{"formula": "Cu1 Pt3", "sg": "Pmmm, orthorhombic", "case": "at 5 GPa", "xc": "DFT (PBE)", "distance from Cu to its farthest first-shell neighbor [angstrom]": 2.748, "relative volume change [%]": -2.141}
{"formula": "Cu2 Ir2 Mo1 W3", "sg": "Pm, monoclinic", "case": "-1.5% biaxial strain in the (010) plane", "xc": "r2SCAN meta-GGA", "distance from Cu to its farthest first-shell neighbor [angstrom]": 2.775, "ε⊥ (normal to the (010) plane) [%]": 0.986}
{"formula": "Cu1 Mn1 O2", "sg": "P1̄, triclinic", "case": "-1.2% biaxial strain in the (100) plane", "xc": "DFT (PBEsol)", "distance from Cu to its farthest first-shell neighbor [angstrom]": 1.814, "ε⊥ (normal to the (100) plane) [%]": 1.271}
{"formula": "Ag1 Cu2 Ni3 Sn2", "sg": "Pmm2, orthorhombic", "case": "+1.2% biaxial strain in the (001) plane", "xc": "DFT (PBE)", "distance from Cu to its farthest first-shell neighbor [angstrom]": 3.111, "ε⊥ (normal to the (001) plane) [%]": -1.456}
{"formula": "Cu3Al5", "sg": "Pmm2", "case": "-0.75% uniaxial strain along [001]", "xc": "DFT (PBE)", "distance from Cu to its farthest first-shell neighbor [angstrom]": 2.867, "average transverse strain [%]": 0.353}
{"formula": "Cu1 F4 In1", "sg": "Cmmm, orthorhombic", "xc": "DFT (PBE)", "distance from Cu to its farthest first-shell neighbor [angstrom]": 2.395}